DFT results

Compound  Symmetry  Method  Remark  Bulk modulus B0 [GPa]
BaCa2PbO  P4/mmm  MACE-MPA-0 (machine-learned potential)  -  44
Y4P2Se3  P-6m2  PBEsol  -  62
tetragonal CoIr  No. 123  r2SCAN  doubtful  144
tetragonal Hf4NbC5  No. 139  PET-OMat-S (machine-learned potential)  -  242
triclinic Zn6Se3Te2S  No. 1  MACE-MPA-0 (machine-learned potential)  -  60
orthorhombic ZrTiNbN3  No. 44  PET-OMAD-S (machine-learned potential)  -  262
monoclinic ordered Sn0.5Ge2.5N4  No. 6  PBEsol  -  144
rhombohedral CdSiAs2 (cadmium silicon arsenide)  No. 160  PET-OMat-S (machine-learned potential)  -  51